Task: estimate the DFT (r2SCAN) result for an O atom (bonded to 4 In; 3.95 Å from the defect) at interstitial H (charge -1; as H on metal; nearest metals In at 1.8 Å, In at 1.9 Å, In at 3.0 Å, In at 3.1 Å and In at 3.1 Å) in a-InGaO (In:Ga = 3:1) (remark: not checked against measurements; a learned potential made the glass; usually not the lowest form at this charge; without the cell's charged background, about 0.2 eV higher per unit of positive charge; with the core hole its sign may differ).
Answer: O 1s binding energy shift in the initial-state approximation, relative to the O mean in the pristine film -0.06 eV and initial-state oxygen 1s core-electron binding energy minus that of the same atom without the defect 0.03 eV

Q: What does DFT (r2SCAN) give for an O atom (bonded to 3 Ga; 3.45 Å from the defect) at interstitial H (charge -1; as a hydroxyl; nearest metals Zn at 2.5 Å, Ga at 2.5 Å, Ga at 2.6 Å, Ga at 2.6 Å and Ga at 2.8 Å) in a-GaZnO (Ga:Zn = 5:1) (remark: not checked against measurements; a learned potential made the glass; metals trap two of the electrons; without the cell's charged background, about 0.2 eV higher per unit of positive charge; with the core hole its sign may differ)?
A: The O 1s binding energy shift in the initial-state approximation, relative to the O mean in the pristine film is -0.23 eV and the initial-state oxygen 1s core-electron binding energy minus that of the same atom without the defect is 0.05 eV.

Task: estimate the DFT (r2SCAN) result for an O atom (bonded to 2 Ga and 1 Zn; 3.62 Å from the defect) at interstitial H (charge -1; as H on metal; nearest metals Zn at 1.6 Å, Zn at 1.8 Å, Ga at 3.1 Å, Ga at 3.2 Å and Zn at 3.3 Å) in amorphous Ga-Zn oxide (Ga:Zn = 1:1) (remark: not checked against measurements; a learned potential made the glass; usually not the lowest form at this charge; without the cell's charged background, about 0.2 eV higher per unit of positive charge; with the core hole its sign may differ).
Answer: O 1s binding energy shift in the initial-state approximation, relative to the O mean in the pristine film 0.01 eV and initial-state oxygen 1s core-electron binding energy minus that of the same atom without the defect 0.15 eV

Q: What does DFT (r2SCAN) give for an O atom (bonded to 1 Ga and 3 Zn; 2.90 Å from the defect) at an O vacancy holding one H (charge +1; as H on metal; the missing O was bonded to 2 Ga and 2 Zn; nearest metals Zn at 1.7 Å, Ga at 1.9 Å, Ga at 2.3 Å, Zn at 2.4 Å and Ga at 3.4 Å) in amorphous oxide with a metal composition of In:Ga:Zn = 1:3:2 (remark: not checked against measurements; a learned potential made the glass; without the cell's charged background, about 0.2 eV higher per unit of positive charge; with the core hole its sign may differ)?
A: The O 1s binding energy shift in the initial-state approximation, relative to the O mean in the pristine film is 0.18 eV and the initial-state oxygen 1s core-electron binding energy minus that of the same atom without the defect is -0.12 eV.

Task: estimate the DFT (r2SCAN) result for an O atom (bonded to 2 In and 2 Zn; to 3 In and 1 Zn without the defect; 3.84 Å from the defect) at an O vacancy holding one H (charge -1; as H on metal; the missing O was bonded to 4 In; nearest metals In at 2.0 Å, In at 2.2 Å, In at 2.3 Å, In at 2.4 Å and Zn at 3.3 Å) in a-InZnO (In:Zn = 5:1) (remark: not checked against measurements; a learned potential made the glass; it may ionize in a larger cell; metals trap two of the electrons, and in HSE06 such forms are almost never as stable as charge +1; without the cell's charged background, about 0.2 eV higher per unit of positive charge; with the core hole its sign may differ).
Answer: O 1s binding energy shift in the initial-state approximation, relative to the O mean in the pristine film -0.46 eV and initial-state oxygen 1s core-electron binding energy minus that of the same atom without the defect -0.31 eV

Q: What does DFT (r2SCAN) give for an O atom (bonded to 1 In and 2 Ga; 2.56 Å from the defect) at an O vacancy (charge 0; the missing O was bonded to 1 In and 2 Ga; nearest metals Ga at 1.6 Å, In at 1.7 Å, Ga at 1.9 Å, Ga at 3.0 Å and Ga at 3.4 Å) in a-InGaO (In:Ga = 1:2) (remark: not checked against measurements; a learned potential made the glass; with the core hole its sign may differ)?
A: The O 1s binding energy shift in the initial-state approximation, relative to the O mean in the pristine film is 0.01 eV and the initial-state oxygen 1s core-electron binding energy minus that of the same atom without the defect is 0.50 eV.

Task: estimate the DFT (r2SCAN) result for an O atom (bonded to 2 In and 2 Zn; 3.22 Å from the defect) at an O vacancy holding two H (charge 0; as one H on metal and a hydroxyl; the missing O was bonded to 3 In; nearest metals In at 2.0 Å, In at 2.2 Å, In at 2.3 Å, Zn at 3.0 Å and In at 3.2 Å) in amorphous InGaZnO4 (remark: not checked against measurements; a learned potential made the glass; includes a lasting rearrangement of the glass; with the core hole its sign may differ).
Answer: O 1s binding energy shift in the initial-state approximation, relative to the O mean in the pristine film 0.31 eV and initial-state oxygen 1s core-electron binding energy minus that of the same atom without the defect 0.23 eV

Task: estimate the DFT (r2SCAN) result for an O atom (bonded to 2 In and 2 Ga; 3.62 Å from the defect) at an O vacancy (charge +2; the missing O was bonded to 3 In and 1 Zn; nearest metals In at 2.3 Å, In at 2.3 Å, Zn at 2.5 Å, In at 2.5 Å and Ga at 3.4 Å) in amorphous oxide with a metal composition of In:Ga:Zn = 3:2:1 (remark: not checked against measurements; a learned potential made the glass; includes a lasting rearrangement of the glass; without the cell's charged background, about 0.2 eV higher per unit of positive charge; with the core hole its sign may differ).
Answer: O 1s binding energy shift in the initial-state approximation, relative to the O mean in the pristine film 0.10 eV and initial-state oxygen 1s core-electron binding energy minus that of the same atom without the defect -0.01 eV

Task: estimate the DFT (r2SCAN) result for an O atom (bonded to 4 Zn; 2.77 Å from the defect) at an O vacancy holding one H (charge -1; as H on metal; the missing O was bonded to 1 Ga and 3 Zn; nearest metals Ga at 1.7 Å, Zn at 1.9 Å, Zn at 2.1 Å, Zn at 2.3 Å and Ga at 3.5 Å) in a-GaZnO (Ga:Zn = 1:2) (remark: not checked against measurements; a learned potential made the glass; metals trap two of the electrons, and in HSE06 such forms are almost never as stable as charge +1; without the cell's charged background, about 0.2 eV higher per unit of positive charge; with the core hole its sign may differ).
Answer: O 1s binding energy shift in the initial-state approximation, relative to the O mean in the pristine film -0.28 eV and initial-state oxygen 1s core-electron binding energy minus that of the same atom without the defect -0.05 eV

Q: What does DFT (r2SCAN) give for an O atom (bonded to 3 Ga; 3.96 Å from the defect) at an O vacancy (charge +2; the missing O was bonded to 2 Ga and 2 Zn; nearest metals Ga at 2.1 Å, Zn at 2.2 Å, Ga at 2.4 Å, Ga at 3.5 Å and Zn at 3.5 Å) in amorphous Ga-Zn oxide (Ga:Zn = 2:1) (remark: not checked against measurements; a learned potential made the glass; includes a lasting rearrangement of the glass; without the cell's charged background, about 0.2 eV higher per unit of positive charge; with the core hole its sign may differ)?
A: The O 1s binding energy shift in the initial-state approximation, relative to the O mean in the pristine film is 0.46 eV and the initial-state oxygen 1s core-electron binding energy minus that of the same atom without the defect is -0.20 eV.

Task: estimate the DFT (r2SCAN) result for an O atom (bonded to 2 In and 1 Ga; 2.62 Å from the defect) at interstitial H (charge -1; as H on metal; nearest metals In at 1.8 Å, In at 2.2 Å, Ga at 2.7 Å, Zn at 2.8 Å and Ga at 2.9 Å) in amorphous oxide with a metal composition of In:Ga:Zn = 2:1:2 (remark: not checked against measurements; a learned potential made the glass; usually not the lowest form at this charge; without the cell's charged background, about 0.2 eV higher per unit of positive charge; with the core hole its sign may differ).
Answer: O 1s binding energy shift in the initial-state approximation, relative to the O mean in the pristine film -0.13 eV and initial-state oxygen 1s core-electron binding energy minus that of the same atom without the defect -0.11 eV

Task: estimate the DFT (r2SCAN) result for an O atom (bonded to 1 Ga and 2 Zn; to 1 Ga and 3 Zn without the defect; 3.87 Å from the defect) at interstitial H (charge -1; as a hydroxyl; nearest metals Zn at 2.3 Å, Zn at 2.5 Å, Zn at 2.8 Å, Zn at 3.0 Å and Zn at 3.4 Å) in a-GaZnO (Ga:Zn = 1:5) (remark: not checked against measurements; a learned potential made the glass; metals trap two of the electrons, and in HSE06 such forms are almost never as stable as charge +1; includes a lasting rearrangement of the glass; without the cell's charged background, about 0.2 eV higher per unit of positive charge; with the core hole its sign may differ).
Answer: O 1s binding energy shift in the initial-state approximation, relative to the O mean in the pristine film -0.11 eV and initial-state oxygen 1s core-electron binding energy minus that of the same atom without the defect -0.35 eV